InGa2P2As (space group Imm2); DFT-PBEsol; bulk modulus 73 GPa